First-principles data

Task: estimate the DFT (r2SCAN) result for the (211) facet of barium technetium oxide (BaTcO3) (No. 221).
Answer: surface energy 1.49 J/m2

Task: estimate the DFT (r2SCAN) result for the (110) facet of L21-Ni2TiAl (NSP calculation).
Answer: surface energy 1.98 J/m2

Task: estimate the r2SCAN+rVV10 result for the (110) facet of zinc beryllium telluride (ZnBe3Te4) (No. 121).
Answer: surface energy 0.54 J/m2

Task: estimate the DFT (r2SCAN) result for the (100) facet of lead telluride (Pb8Te) (No. 139).
Answer: surface energy 0.28 J/m2

Task: estimate the DFT (r2SCAN) result for the (001) facet of scheelite-type yttrium orthovanadate.
Answer: surface energy 0.84 J/m2

Task: estimate the DFT (r2SCAN) result for the (221) surface of Mn3Pd5 (Cmmm).
Answer: surface energy 1.56 J/m2

Task: estimate the DFT (r2SCAN) result for the (211) facet of Ti-Ir-Ga compound Ti6IrGa (No. 200).
Answer: surface energy 2.03 J/m2

Q: What does DFT (LDA) give for the (10-11) surface of Mg14AlBi (P-6m2)?
A: The surface energy is 0.68 J/m2.

Task: estimate the DFT (r2SCAN) result for the (100) surface of YAG (Y3Al5O12) (Ia-3d) (remark: may be polar).
Answer: surface energy 2.56 J/m2

Q: What does r2SCAN+rVV10 give for the (130) facet of calcium mercury arsenide (Ca2HgAs2) (No. 36)?
A: The surface energy is 0.80 J/m2.

Q: What does DFT (r2SCAN) give for the (001) facet of calcium manganese iron germanide (CaMnFeGe2) (No. 129)?
A: The surface energy is 1.13 J/m2.

Q: What does DFT (r2SCAN) give for the (20-1) surface of LaTi6O12 (C2/m)?
A: The surface energy is 0.87 J/m2.

Task: estimate the DFT (r2SCAN) result for the (02-27) facet of strontium scandium oxide (Sr3Sc4O9) (No. 146).
Answer: surface energy 1.19 J/m2

Q: What does DFT (r2SCAN) give for the (105) facet of niobium arsenide (NbAs) (No. 109)?
A: The surface energy is 1.99 J/m2.

Task: estimate the r2SCAN+rVV10 result for the (110) facet of gallium bismuth antimonide (Ga2BiSb) (No. 122).
Answer: surface energy 0.60 J/m2

Task: estimate the r2SCAN+rVV10 result for the (01-12) facet of lithium tin sulfide (LiSnS2) (No. 166).
Answer: surface energy 0.35 J/m2

Q: What does DFT (r2SCAN) give for the (0001) facet of vanadium osmium carbide (V2OsC) (No. 194)?
A: The surface energy is 2.94 J/m2.

Task: estimate the DFT-PBEsol result for the (510) facet of Ni-Sn compound Ni3Sn4 (No. 12) (NSP calculation).
Answer: surface energy 1.15 J/m2

Task: estimate the r2SCAN+rVV10 result for the (001) surface of CaHBr (P4/nmm).
Answer: surface energy 0.15 J/m2

Q: What does DFT (r2SCAN) give for the (21-31) surface of Li4Pt3Si (R32)?
A: The surface energy is 1.17 J/m2.

Q: What does DFT (r2SCAN) give for the (11-20) facet of BaCa2MgSi2O8 (No. 147)?
A: The surface energy is 1.13 J/m2.

Q: What does DFT (r2SCAN) give for the (001) facet of Ni-Ir compound Ni5Ir (No. 12)?
A: The surface energy is 2.57 J/m2.

Task: estimate the DFT (r2SCAN) result for the (112) facet of Dy-Ag-Al compound DyAg2Al2 (No. 129).
Answer: surface energy 1.16 J/m2

Task: estimate the DFT (r2SCAN) result for the (010) facet of RaAlSi5O2N7 (No. 1) (remark: may be polar).
Answer: surface energy 1.90 J/m2

Q: What does DFT (r2SCAN) give for the (110) facet of triclinic CaGe2O5?
A: The surface energy is 0.68 J/m2.

Task: estimate the DFT (r2SCAN) result for the (112) facet of Ti-Ru compound Ti3Ru (No. 71).
Answer: surface energy 2.26 J/m2

Q: What does DFT (r2SCAN) give for the (110) facet of V-Rh compound VRh8 (No. 139)?
A: The surface energy is 2.46 J/m2.

Q: What does DFT (r2SCAN) give for the (01-12) facet of Hf-Ti-Mn-Co compound HfTi2MnCo8 (No. 160)?
A: The surface energy is 2.68 J/m2.

Task: estimate the r2SCAN+rVV10 result for the (331) facet of Zr-Co-Bi compound ZrCoBi (No. 216) (NSP calculation) (remark: may be polar).
Answer: surface energy 1.98 J/m2

Task: estimate the r2SCAN+rVV10 result for the (001) facet of rubidium calcium fluoride (Rb2CaF4) (No. 139).
Answer: surface energy 0.30 J/m2

Q: What does r2SCAN+rVV10 give for the (001) facet of Ba2GeS4 (No. 62)?
A: The surface energy is 0.35 J/m2.

Task: estimate the DFT (r2SCAN) result for the (10-10) facet of lutetium bismuth oxide (LuBi3O6) (No. 148) (remark: perhaps lowered by a distortion).
Answer: surface energy 0.39 J/m2